Simulation summary

* Li2Se2O7 (space group Pnma): r2SCAN meta-GGA average Bader volume per Li atom 3.2 Å3, average Bader volume per Se atom 8.5 Å3, average Bader volume per O atom 17.6 Å3
* YMg3Ir (space group P21/m): r2SCAN meta-GGA unscreened Drude plasma energy 3.99 eV, smallest principal Drude plasma energy ħω_p 3.54 eV, lowest-energy plasmon 10.41 eV, −ε1/ε2 at 633 nm 0.50, solar absorptance at zero transmittance 35 %, light transmittance τv of a 10 nm layer 30 %
* La3PO3 (space group C2/m): HSE06 hybrid DFT theoretical minimum direct energy gap 1.97 eV, theoretical band gap with SOC 1.88 eV
* ZnIn2Se2S2 (space group P1): HSE06 hybrid DFT theoretical electronic band gap 2.18 eV